Computed values

Hf₅C₂N₃ [C2/m, monoclinic] was studied in PBEsol, where its mean density of states in a window of roughly ±0.4 eV centred on E_F equals 0.234 states/eV per atom.
Within r2SCAN+D3(BJ), Ta_Mo⁰ in MoTaS₂Se₂ [R3m, rhombohedral] (24-atom cell) is found to have a mean density of states in a window of roughly ±0.4 eV centred on E_F of 0.437 states/eV per atom.
Al₆Re [Cmcm, orthorhombic] was studied in PBE, where its mean density of states in a window of roughly ±0.4 eV centred on E_F equals 0.251 states/eV per atom.
Within r2SCAN+D3(BJ), beta-AuSe is found to have a mean density of states in a window of roughly ±0.4 eV centred on E_F of 0.151 states/eV per atom.
CdPd₅As [P4/mmm, tetragonal] was studied in LAK, where its mean density of states in a window of roughly ±0.4 eV centred on E_F equals 0.354 states/eV per atom.
Bᵢ⁰ in Al₂Y [Fd3̄m, cubic] (24-atom cell) was studied in PBEsol, where its mean density of states in a window of roughly ±0.4 eV centred on E_F equals 0.423 states/eV per atom.
V_Th⁰ in Sc₃ThAs₄ [Pm3̄m, cubic] (32-atom cell) was studied in r2SCAN+rVV10, where its mean density of states in a window of roughly ±0.4 eV centred on E_F equals 0.198 states/eV per atom.
Cu_Al⁰ in CuAl₂ [P3̄m1, trigonal] (27-atom cell) was studied in PBEsol, where its mean density of states in a window of roughly ±0.4 eV centred on E_F equals 0.290 states/eV per atom.
SnMgCaPBr₃ [Pmmm, orthorhombic] was studied in r2SCAN, where its mean density of states in a window of roughly ±0.4 eV centred on E_F equals 0.092 states/eV per atom and its ω_max(Γ) of the simulation cell equals 235.5 cm⁻¹.
Within PBEsol, V_Ni⁰ (site 1 of 2) in Al₄AgNi₂Ru [P4/mmm, tetragonal] (32-atom cell) is found to have a mean density of states in a window of roughly ±0.4 eV centred on E_F of 0.430 states/eV per atom.
P substituting for Si (site 4 of 9) in GeSi9C4 [Cm] (1 in 18) was studied in GFN1-xTB (tight binding), where its mean density of states in a window of roughly ±0.4 eV centred on E_F equals 0.189 states/eV per atom.
Al₉Co₇ [Pm3̄m, cubic] was studied in PBEsol, where its mean density of states in a window of roughly ±0.4 eV centred on E_F equals 0.541 states/eV per atom, its degree of spin polarisation around E_F equals 10.45 % and its largest local magnetic moment (spin contribution) equals 0.303 Bohr magnetons.
ordered Si₂.₅Ge₁.₅C [Cm, monoclinic] was studied in LDA, where its mean density of states in a window of roughly ±0.4 eV centred on E_F equals 0.154 states/eV per atom.
P_N in MoTaCN [P6̄m2, hexagonal] (1 in 8) was studied in PBEsol, where its mean density of states in a window of roughly ±0.4 eV centred on E_F equals 0.525 states/eV per atom.
B₂NAs [P1, triclinic] was studied in r2SCAN, where its mean density of states in a window of roughly ±0.4 eV centred on E_F equals 0.151 states/eV per atom.
Within PBE, V_Pt⁰ in 1T-PtTe₂ (27-atom cell) is found to have a mean density of states in a window of roughly ±0.4 eV centred on E_F of 0.450 states/eV per atom.
Sb_Ge (site 3 of 5) in WGeSi [Cm, monoclinic] (20% Sb) was studied in optB88-vdW, where its mean density of states in a window of roughly ±0.4 eV centred on E_F equals 0.217 states/eV per atom.
Within PBE+D3(BJ), B substituting for C (site 3 of 3) in Si6C5Ge [Pmm2] (20% B) is found to have a mean density of states in a window of roughly ±0.4 eV centred on E_F of 0.065 states/eV per atom.
Within LDA, Hf2Sn2S5Se2Te [P1] is found to have a mean density of states in a window of roughly ±0.4 eV centred on E_F of 0.197 states/eV per atom.
Sn_Al in Al₂Ru₄NbTi [R3̄m, rhombohedral] (1 in 8) was studied in r2SCAN+D3(BJ)+SOC (remark: doubtful), where its mean density of states in a window of roughly ±0.4 eV centred on E_F equals 0.363 states/eV per atom.
I_Se (next to 2 Sn and 1 Ti) in a sheet of SnTiZrSe₆ (5.56% I) was studied in PBEsol, where its mean density of states in a window of roughly ±0.4 eV centred on E_F equals 0.227 states/eV per atom.
Within r2SCAN, Sn substituting for Si (next to 4 Co, 2 Ni and 2 Si) in CoNiSi2 [Pmc21] (1 in 16) is found to have a mean density of states in a window of roughly ±0.4 eV centred on E_F of 0.303 states/eV per atom.
Within GFN1-xTB (tight binding), Mo_Se⁰ (next to 3 Mo) in MoNbSe₄ [P6̄m2, hexagonal] (24-atom cell) (remark: doubtful: it relaxed to a cell whose proportions differ from the given one's by over 8%) is found to have a mean density of states in a window of roughly ±0.4 eV centred on E_F of 0.737 states/eV per atom.
Within PBE, Hf_Zr (11-fold site) in Bi₂CuZr₆ [P6̄2m, hexagonal] (16.7% Hf) is found to have a mean density of states in a window of roughly ±0.4 eV centred on E_F of 0.791 states/eV per atom.
Sr2Pd3Pt [R-3m] was studied in PBEsol, where its mean density of states in a window of roughly ±0.4 eV centred on E_F equals 0.493 states/eV per atom and its ΔE_mix vs. Fd3̄m SrPt₂ and Fd3̄m SrPd₂ equals -4.694 meV atom⁻¹.
Within r2SCAN+rVV10, Pt substituting for Rh in CaRh2 [Fd-3m] (1 in 16) is found to have a mean density of states in a window of roughly ±0.4 eV centred on E_F of 0.847 states/eV per atom.
Se substituting for Sb in CuPt-ordered In2AsSb [R3m] (1 in 7) was studied in PBEsol, where its mean density of states in a window of roughly ±0.4 eV centred on E_F equals 0.146 states/eV per atom.
Within PBEsol, Nb_W (3-fold site) in Ti₂W₂C₃Si [P3̄m1, trigonal] (8.33% Nb) is found to have a mean density of states in a window of roughly ±0.4 eV centred on E_F of 0.409 states/eV per atom.
V_W⁰ (next to 2 Mo and 6 W) in ordered W₀.₅Mo₀.₅ [C2/m, monoclinic] (24-atom cell) was studied in r2SCAN+SOC, where its mean density of states in a window of roughly ±0.4 eV centred on E_F equals 0.526 states/eV per atom.
Within PBEsol, V₃NbTa₂N₆ [P31m, trigonal] is found to have a mean density of states in a window of roughly ±0.4 eV centred on E_F of 0.532 states/eV per atom and a ΔE_mix vs. P3m1 NbVN₂ and P3m1 TaVN₂ of -0.447 meV atom⁻¹.
Pb substituting for Ta in Ti2VTa2C5 [R-3m] (25% Pb) was studied in PBEsol, where its mean density of states in a window of roughly ±0.4 eV centred on E_F equals 0.311 states/eV per atom.
Si₂CGe [P3m1, trigonal] was studied in PBEsol, where its mean density of states in a window of roughly ±0.4 eV centred on E_F equals 0.213 states/eV per atom.